Se$_{4}$SnTi (P2/m) by PBE+D3(BJ) -> density ρ 5.710 g/cc, average nearest-neighbor distance ⟨d$_{NN}$⟩ 2.595 Å, lattice parameter along the a axis 5.850 Å, lattice parameter b 3.637 Å, cell parameter along the c axis 6.595 Å, conventional unit-cell parameter β 90.20 deg
Hg$_{3}$MgO$_{4}$ (P3m1) by PBEsol -> density ρ 9.095 g/cc, average nearest-neighbor distance ⟨d$_{NN}$⟩ 2.099 Å, lattice parameter along the a axis 3.453 Å, cell parameter along the c axis 12.20 Å, mean bond length between the Hg site and its 4 nearest neighbours 2.240 Å
AsBInN (P3m1) by rev-vdW-DF2 -> density ρ 5.974 g/cc, average nearest-neighbor distance ⟨d$_{NN}$⟩ 2.114 Å, lattice parameter along the a axis 2.973 Å, cell parameter along the c axis 15.58 Å, mean bond length between the As site and its 3 nearest neighbours 2.034 Å
Ag$_{3}$Au$_{3}$GaSb (R3m) by PBE -> density ρ 12.11 g/cc, average nearest-neighbor distance ⟨d$_{NN}$⟩ 2.838 Å, lattice parameter along the a axis 4.727 Å, average Au-site bond length (first coordination sphere) 3.064 Å
rocksalt scandium monoarsenide (Fm-3m) by PBEsol -> density ρ 5.021 g/cc, average nearest-neighbor distance ⟨d$_{NN}$⟩ 2.706 Å, lattice parameter along the a axis 5.413 Å, mean bond length between the As site and its 6 nearest neighbours 2.706 Å [lab value: a = 5.464 Å (NaCl type, 298 K)]
BiGaInP (R3m) by PBE -> density ρ 5.930 g/cc, average nearest-neighbor distance ⟨d$_{NN}$⟩ 2.538 Å, lattice parameter along the a axis 4.378 Å, cell parameter along the c axis 21.48 Å, mean bond length between the Bi site and its 4 nearest neighbours 2.784 Å
W2CoSi (F-43m) by PBE -> density ρ 13.55 g/cc, average nearest-neighbor distance ⟨d$_{NN}$⟩ 2.625 Å, lattice parameter along the a axis 6.063 Å, mean bond length between the W site and its 8 nearest neighbours 2.625 Å
Ge$_{3}$Sn$_{2}$Te$_{5}$ (C2/m) by PBEsol -> density ρ 6.515 g/cc, average nearest-neighbor distance ⟨d$_{NN}$⟩ 2.965 Å, lattice parameter along the a axis 13.53 Å, lattice parameter b 6.069 Å, cell parameter along the c axis 9.573 Å, conventional unit-cell parameter β 134.8 deg
Cu1 Mg1 O2 (P4mm) by rev-vdW-DF2 -> density ρ 3.732 g/cc, average nearest-neighbor distance ⟨d$_{NN}$⟩ 1.966 Å, lattice parameter along the a axis 3.905 Å, cell parameter along the c axis 10.49 Å, mean bond length between the Cu site and its 4 nearest neighbours 1.971 Å
Hf$_{2}$O$_{6}$PbSn (Amm2) by PBE -> density ρ 8.801 g/cc, average nearest-neighbor distance ⟨d$_{NN}$⟩ 2.090 Å, lattice parameter along the a axis 8.260 Å, lattice parameter b 5.889 Å, cell parameter along the c axis 6.042 Å, mean bond length between the Pb site and its 5 nearest neighbours 2.613 Å
O$_{18}$TlW$_{6}$ (P6mm) by PBEsol -> density ρ 7.302 g/cc, average nearest-neighbor distance ⟨d$_{NN}$⟩ 1.951 Å, lattice parameter along the a axis 7.415 Å, cell parameter along the c axis 7.618 Å, mean bond length between the Tl site and its 6 nearest neighbours 3.050 Å
MnNiO$_{6}$Ti$_{2}$ (R3) by PBEsol (remark: not the ground state) -> density ρ 4.984 g/cc, average nearest-neighbor distance ⟨d$_{NN}$⟩ 1.904 Å, lattice parameter along the a axis 5.052 Å, cell parameter along the c axis 13.81 Å, mean bond length between the Ni site and its 6 nearest neighbours 2.051 Å
rocksalt silver monobromide, initial space group P21/m by r2SCAN -> density ρ 6.442 g/cc, average nearest-neighbor distance ⟨d$_{NN}$⟩ 2.892 Å, lattice parameter along the a axis 5.785 Å, min. NN distance for Ag 2.892 Å [lab value: density = 6.47 g/cm³ (single crystal, 293 K), a = 5.77 Å (fcc)]
F$_{2}$OP$_{2}$Sr$_{2}$Ti$_{2}$ (I4/mmm) by r2SCAN -> density ρ 4.183 g/cc, average nearest-neighbor distance ⟨d$_{NN}$⟩ 2.347 Å, lattice parameter along the a axis 4.006 Å, cell parameter along the c axis 19.14 Å, mean bond length between the P site and its 4 nearest neighbours 2.624 Å
AlN$_{4}$Sc$_{3}$ (R-3m) by PBEsol -> density ρ 4.332 g/cc, average nearest-neighbor distance ⟨d$_{NN}$⟩ 2.174 Å, lattice parameter along the a axis 3.097 Å, cell parameter along the c axis 30.16 Å, mean bond length between the Al site and its 6 nearest neighbours 2.112 Å
CoPt$_{2}$RuSi$_{4}$ (Pm) by PBE -> density ρ 9.798 g/cc, average nearest-neighbor distance ⟨d$_{NN}$⟩ 2.384 Å, lattice parameter along the a axis 5.476 Å, lattice parameter b 3.312 Å, cell parameter along the c axis 6.192 Å, conventional unit-cell parameter β 90.38 deg
TiMnO4 (Cmmm) by PBEsol -> density ρ 4.732 g/cc, average nearest-neighbor distance ⟨d$_{NN}$⟩ 1.896 Å, lattice parameter along the a axis 6.327 Å, lattice parameter b 6.384 Å, cell parameter along the c axis 2.898 Å, mean bond length between the Ti site and its 6 nearest neighbours 1.946 Å
AlTaTe$_{4}$ (P-6m2) by PBE+D3(BJ) -> density ρ 7.713 g/cc, average nearest-neighbor distance ⟨d$_{NN}$⟩ 2.784 Å, lattice parameter along the a axis 3.713 Å, cell parameter along the c axis 25.91 Å, mean bond length between the Te site and its 3 nearest neighbours 2.785 Å
HfPtS$_{4}$ (P-4m2) by PBEsol -> density ρ 7.680 g/cc, average nearest-neighbor distance ⟨d$_{NN}$⟩ 2.533 Å, lattice parameter along the a axis 4.227 Å, cell parameter along the c axis 6.074 Å, mean bond length between the Pt site and its 8 nearest neighbours 2.588 Å
MgSe$_{2}$Sn (P4mm) by rev-vdW-DF2 -> density ρ 4.581 g/cc, average nearest-neighbor distance ⟨d$_{NN}$⟩ 2.686 Å, lattice parameter along the a axis 5.154 Å, cell parameter along the c axis 4.107 Å, mean bond length between the Se site and its 4 nearest neighbours 2.770 Å
Ga$_{4}$N$_{5}$Y (R-3m) by PBEsol -> density ρ 6.996 g/cc, average nearest-neighbor distance ⟨d$_{NN}$⟩ 2.164 Å, lattice parameter along the a axis 3.103 Å, cell parameter along the c axis 37.39 Å, mean bond length between the Ga site and its 6 nearest neighbours 2.154 Å
cubic barium metatitanate, (001)-plane biaxial strain: -0.8% by r2SCAN -> density ρ 6.140 g/cc, average nearest-neighbor distance ⟨d$_{NN}$⟩ 2.151 Å, min. Ba–1NN distance 2.802 Å, longest Ba bond length in the first coordination shell 2.821 Å, strain perpendicular to the (001) plane 0.590 % [lab value: unstrained BaTiO3 (cubic, Pm-3m): density = 6.017 g/cm³ (above 393 K)]
Al$_{3}$Mn$_{2}$Y (P6/mmm) by PBEsol -> density ρ 4.611 g/cc, average nearest-neighbor distance ⟨d$_{NN}$⟩ 2.631 Å, lattice parameter along the a axis 9.129 Å, cell parameter along the c axis 4.187 Å, mean bond length between the Mn site and its 6 nearest neighbours 2.540 Å
NaHNb2O6 (R3) by PBEsol -> density ρ 4.293 g/cc, average nearest-neighbor distance ⟨d$_{NN}$⟩ 1.772 Å, lattice parameter along the a axis 5.338 Å, cell parameter along the c axis 14.38 Å, mean bond length between the H site and its 6 nearest neighbours 2.093 Å